Simulation summary

## AuTe2Cl in Cmcm, relaxed using the r2SCAN functional, a the shortest axis and b the longest
LAK results
remark: without dispersion, so weakly bound layers or chains may lie too far apart; its Fermi surface is small, so slight doping could change this greatly
ballistic conductance per area (across the (111) plane): 0.0351 ×10¹⁵ S/m²

## single Li atom on free-standing graphene with a C monovacancy
RPBE on r²SCAN+rVV10 geometries results
remark: not checked against measurements
barrier to pass through the sheet from where it lands: 2.74 eV

## P at the coincidence interface of Ru(0001) with Ta-terminated WC-type TaN(0001), one solute atom per 1.01 nm², matched at 16:13 surface cells, rotated by 13.9°, TaN strained by 2.2% and 2.2%
RPBE results
remark: the same calculation in r2SCAN missed its lab check; an idealized interface, with no sites tried inside the TaN; the conductor would break within itself first
Rice-Wang change in the work of separation per solute atom (negative if embrittling) (solute on the Ru fracture surface): -1.11 eV

## *CH3C(CH)C(CH3)CHO → *CH3C(C)C(CH3)CHO + *H over Ru(10-15)
harmonic transition-state theory on r²SCAN+rVV10//rev-vdW-DF2 results
remark: the same calculation in rev-vdW-DF2 missed its lab check on barriers
log10 of the forward rate constant in s⁻¹ (200 °C): 13.0
log10 of the forward rate constant in s⁻¹ (300 °C): 13.1
log10 of the forward rate constant in s⁻¹ (400 °C): 13.1
log10 of the backward rate constant in s⁻¹ (300 °C, per site at unit coverages): 4.9

## surface-bound CH2NH on silicon-terminated CoSi2(111)
rev-vdW-DF2 results
zero-point energy change on adsorption: 0.09 eV
net Bader charge on the adsorbate: -1.16 e
work function change on adsorption (one adsorbate per 1.12 nm²): -0.56 eV
highest harmonic wavenumber of the adsorbate: 3349 cm-1

## reaction of HF2⁻ with the SiGe oxide model cluster Ge(OH)3-OSiH3 in water that breaks the Ge–O bond, 3 additional explicit water molecules, 1 M etchant, associative pathway, not the lowest path found
ωB97M-V/C-PCM//B3LYP-D4 results
remark: this method missed its lab check; the vibrations don't confirm a saddle
Gibbs energy barrier at 25 °C (largest rise from the reactants or any minimum reached first): 28.2 kJ/mol

## amorphous MoO3 with 4.1 OH per nm² (a model of molybdenum's native oxide), reaction MoCl5 → MoCl4* + Cl*, 1.46 nm² cell
HSE06-D3(BJ)//r²SCAN+rVV10 results
remark: not checked against measurements; one patch of a glass that a learned potential made
reaction energy (from the separated reactants to the adsorbed products, with the surface annealed): -1.24 eV

## gas-phase dissociative ionization e⁻ + acac → CH3C(O)CHCO + CH3⁺ + 2 e⁻, parent molecule: the neutral radical of the acetylacetonato ligand
PBE0-D3(BJ)//ωB97X-D3(BJ) results
remark: not checked against measurements
thermochemical threshold energy at 0 K: 11.28 eV

## missing O atom near the interface of amorphous Al2O3 with amorphous InGaZn4O7, 1.0 angstroms inside the InGaZn4O7 (amorphous) from interface 1
hybrid DFT (HSE06) results
remark: one site in one model; one charge is only metastable; the glass itself may hold the carrier; a lower structure may be missing; this method missed its lab check
transition level above valence band of amorphous InGaZn4O7 (+2/+1): 3.21 eV
transition level above valence band of amorphous InGaZn4O7 (+2/0): 2.54 eV

## otherwise clean GaAs(001)-β2(2×4), reaction AsH2* → AsH* + H* (decomposition of an adsorbed fragment; the group's H moves to a surface As atom that is three or more bonds from its site, and its As atom bonds to a surface Ga atom that is two bonds from its site) at a threefold atom at the trench's edge and the dimer atom that it bears (Ga-AsH2 and As-H), 2.55 nm² cell
r²SCAN+rVV10 results
remark: not checked against measurements
reaction energy: 0.55 eV

## Ti(CH3)2Cp2 adsorbed on Si-terminated C54-TiSi2(111)
detailed balance with unit sticking on rev-vdW-DF2 results
remark: this method missed its lab check on binding energies
log10 of the desorption rate constant in s⁻¹ (200 °C): 10.8
log10 of the desorption rate constant in s⁻¹ (300 °C): 11.8
log10 of the desorption rate constant in s⁻¹ (400 °C): 12.6

## bare α-quartz SiO2(0001), closed by siloxane bridges, etch step (*O)4Si + HF(g) + HF(g) → (*O)3SiF + *OH + HF(g) (HF breaking the Si-O back bond, with a second HF as the proton's relay), cell area 1.44 nm²
transition-state theory on rev-vdW-DF2//r²SCAN+rVV10 results
remark: r2SCAN+rVV10 missed its lab check on barriers; a higher saddle may lie on the way; a lower path may exist
log10 of the rate constant of crossing the barrier in s⁻¹ (from the adsorbed state, 25 °C): -39.5
log10 of the rate constant of crossing the barrier in s⁻¹ (from the adsorbed state, 250 °C): -18.1
log10 of the rate constant of crossing the barrier in s⁻¹ (from the adsorbed state, 600 °C): -6.9

## Mg-doped polar orthorhombic ZrO2 (Pca2₁) with Mg on 3.12% of cation sites and charge-compensating vacancies on 1.56% of O sites, (111)-oriented film, ε = +3% (biaxial), one Zr31MgO63 special quasirandom structure, monodomain, x1 along the long cell axis, x3 along P referenced to fluorite
DFT (r2SCAN) results
remark: not checked against measurements; the polar phase is strongly distorted
piezoelectric constant e33: -1.52 C/m²
piezoelectric constant e31: -3.49 C/m²
piezoelectric constant e32: -2.61 C/m²
piezoelectric constant e15: -0.34 C/m²
piezoelectric constant e24: 0.94 C/m²

## InGaZnO4 in P2/m, Ga on Zn's site next to a vacancy of Zn, Ga and Zn ordered in rows, charge 0, spin 1/2, about Cs symmetry, nucleus: Ga with 5 O at 1.88 to 2.05 Å, part of the defect, 4.85 Å from the atom with the most spin
hybrid DFT (HSE06) results
remark: this charge is never the stable one
quadrupole coupling eQVzz/h of ⁶⁹Ga: -9.79 MHz
field-gradient asymmetry η: 0.56
net spin on the atom (in its Voronoi cell): 0.000 electrons

## Si0.5Ge0.5(100)-(2×1), with one Cl on each dimer atom versus amorphous SiO2 with 4.1 OH per nm², initial uptake of B2H6 with no inhibitor, precursor at 10 Pa
transition-state theory on rev-vdW-DF2//r²SCAN+rVV10 (no better than guessing on published processes) results
remark: this method missed its lab check on sticking probabilities; first steps on ideal surfaces, not a film's selectivity; one patch of a glass that a learned potential made; the limits are for a further step that takes 1 s or no time; the slab has a lower form; this approach missed its lab check on selectivity; uptake on Cl-terminated SiGe may be too low
lower limit of log10 of the uptake rate on Cl-terminated SiGe over that on SiO2 (400 °C): -13.3
lower limit of log10 of the uptake rate on Cl-terminated SiGe over that on SiO2 (500 °C): -13.3
lower limit of log10 of the uptake rate on Cl-terminated SiGe over that on SiO2 (600 °C): -13.3
upper limit of log10 of the uptake rate on Cl-terminated SiGe over that on SiO2 (400 °C): -6.1
upper limit of log10 of the uptake rate on Cl-terminated SiGe over that on SiO2 (500 °C): -5.3
upper limit of log10 of the uptake rate on Cl-terminated SiGe over that on SiO2 (600 °C): -4.6

## wz-AlN:Li,Ta with 12.5% Li and 12.5% Ta as percentages of all cation sites, no applied stress, one SQS realization with cell contents Al36Li6Ta6N48, uniformly poled (one domain)
r²SCAN+rVV10 results
remark: not checked against measurements; the gap is narrow, which makes responses unsure
elastic constant C11: 307 GPa
elastic constant C12: 140 GPa
elastic constant C13: 111 GPa
elastic constant C33: 203 GPa
elastic constant C44: 105 GPa

## Ru(0001)–amorphous SiO2–Ru(0001) junction with O added at an areal density of 1.1 nm⁻², O atom (bonded to 2 Si at 1.64 to 1.65 Å with an angle of 129°; 3.2 Å into the amorphous SiO2 from the electrode's outer plane) in a stack
DFT (r2SCAN) results
remark: one small model of the interface
Bader charge of O (ground state): -1.67 e
gain of electrons on the atom with a core hole (in the bands within about 1 eV of the Fermi level): 0.00

## amorphous indium zinc oxide with an atomic In:Zn ratio of 1:3, In atom (bonded to 5 O; 3.64 Å from the defect) at interstitial H (charge -1; as a hydroxyl; nearest metals In at 2.3 Å, Zn at 2.4 Å, Zn at 2.6 Å, In at 2.7 Å and Zn at 2.7 Å)
DFT (r2SCAN) results
remark: not checked against measurements; a learned potential made the glass; it may ionize in a larger cell; metals trap two of the electrons, and in HSE06 such forms are almost never as stable as charge +1; without the cell's charged background, about 0.2 eV higher per unit of positive charge; with the core hole its sign may differ
initial-state In 1s binding-energy shift (relative to its element's mean in the defect-free film): 0.16 eV
initial-state In 1s binding-energy shift (relative to the same atom without the defect): 0.22 eV

## gas-phase electron-impact dissociative ionization e + RhF2(NH2) → RhF(NH2)⁺ + F + 2e
ωB97M-V//ωB97X-D3(BJ) results
remark: not checked against measurements; a ground state's spin is unsure
thermochemical threshold energy at 0 K: 12.57 eV

## amorphous Al2O3 with 7.2 OH per nm², etch step *Al + *OH + HF(g) + HF(g) → *Al-F + HF(g) + H2O(g) (HF turning OH into H2O, with a second HF as the proton's relay), 1.11 nm² cell
r²SCAN+rVV10 results
remark: one patch of a glass that a learned potential made; the surface is metastable, as it has a lower form
length of the new Al-F bond in the product: 1.66 Å

## CF3CHO adsorbed on Ir(111)
optB88-vdW//rev-vdW-DF2 results
remark: the same calculation in rev-vdW-DF2 missed its lab check
adsorption energy (negative if bound): -1.15 eV
formation energy (against H2O(g), CH4(g), HF(g) and H2(g)): 3.53 eV

## Mo adatom on free-standing graphene with a 21.8° tilt grain boundary of pentagon-heptagon pairs
rev-vdW-DF2 on r²SCAN+rVV10 geometries results
remark: the same calculation in r2SCAN+rVV10 missed its lab check
binding energy (at its deepest site, against the free atom, positive if bound): 0.82 eV
energy relative to the free atom (at the transition state for passing through): 2.91 eV
energy relative to an adatom on the pristine sheet (at its deepest site): -0.47 eV
energy relative to an adatom on the pristine sheet (at the transition state for passing through): 3.26 eV

## amorphous TiO2 with 4.1 OH per nm², reaction HfCp2Me2 → Hf(C5H5)2Me* + Me* (HfCp2Me2 = bis(cyclopentadienyl)dimethylhafnium), 1.46 nm² cell
r²SCAN+rVV10 results
remark: this method missed its lab check on barriers; a lower path may exist; one patch of a glass that a learned potential made
activation barrier (from the adsorbed state): 0.53 eV
transition-state energy (relative to the separated reactants): -0.57 eV

## Pca2₁ ZrO2 with In on 12.5% and Ta on 12.5% of the cation sites, no applied stress, Zr24In4Ta4O64 quasirandom supercell (one configuration), homogeneous reversal via polar-spacer layer interchange
HSE06 on r²SCAN+rVV10 geometries results
remark: another path to the same state is lower
theoretical band gap (at the transition state): 5.6 eV

## one bismuth atom on a free-standing, defect-free hexagonal BN monolayer, adsorption geometry, 72-atom sheet under periodic boundary conditions
HSE06+rVV10 on r²SCAN+rVV10 geometries results
highest filled level relative to the vacuum (on the atom's side): -5.59 eV
lowest empty level relative to the vacuum (on the atom's side): -2.87 eV

## H interstitial close to the Ge(001)/GeO2 interface, d = 4.2 Å into Ge from interface 1, 2-fold Ge coordination for q = +1, 1-fold for q = -1
hybrid DFT (HSE06) results
remark: one site in one model; its rebonding leaves an atom further out short of a bond; this method missed its lab check; includes rebonding
mass-weighted displacement ΔQ between the charge states (+1/-1): 10.5 amu^½ Å

## Pca2₁ HfO2 with La on 6.25% and Nb on 6.25% of the cation sites, (001)-oriented film, ε = 0% (biaxial), one Hf28La2Nb2O64 special quasirandom structure, monodomain, x1 along the long cell axis, x3 along P referenced to fluorite
DFT (LDA) results
remark: not checked against measurements
elastic constant C11: 393 GPa
elastic constant C22: 403 GPa
elastic constant C33: 379 GPa
elastic constant C23: 142 GPa
elastic constant C13: 129 GPa
elastic constant C12: 164 GPa

## interstitial B at the Al3Sc(111)/Ru(0001) coincidence interface, one impurity atom per 0.87 nm², near-coincidence match of 3:13 surface cells, in-plane rotation 16.1°, misfit accommodated by straining the ruthenium 2.7% and 2.7%
RPBE results
remark: the same calculation in r2SCAN missed its lab check; an idealized interface, with no sites tried inside the Ru; the conductor would break within itself first
Rice-Wang change in the work of separation per solute atom (negative if embrittling) (solute on the Al3Sc fracture surface): 0.53 eV

## gaseous BMe3(OH2), name: aquatrimethylboron
B2GP-PLYP-D3(BJ)//ωB97X-D3(BJ) results
remark: not checked against measurements
vertical ionization energy: 10.11 eV
adiabatic ionization energy: 8.61 eV

## RuSi in Pm-3m, free-standing 0.73 nm thick (100) film, 5 atomic layers, both faces Si-terminated
DFT (r2SCAN) results
remark: magnetic here, unlike the bulk, perhaps spuriously
density of states at the Fermi level: 0.384 states/(eV atom)

## TMA precursor adsorbed on bare MgO(100), molecularly adsorbed at 0.71 per nm²
RPA+rSE@PBEsol//r²SCAN+rVV10 results
remark: not checked against measurements; counts from the monomer, though the vapour can be largely dimers
adsorption energy (negative if bound): -1.85 eV

## a Si dangling bond (backed by one Ge, one O and one Si) near the interface of HfO2/SiO2 on Si0.5Ge0.5(001) strained to Si, 0.7 Å into the Si0.5Ge0.5 from interface 1, the upper (001) face of Si0.5Ge0.5 against SiO2, total charge 0, reaction: Si• + H2O → Si-OH + H
RPBE + transition-state theory with a kT/h prefactor results
remark: one path at one site in one model; the released atom ends up bonded, not free; not checked against measurements
log10 of the zero-point-corrected forward rate per second (at 125 °C): -9.6
log10 of the zero-point-corrected forward rate per second (at 400 °C): -0.2